Simulation summary

1. MgLaCuP2 in P3m1, (11-20) surface, 6.2 Å film: DFT-HSE06 electron affinity (EA) 3.17 eV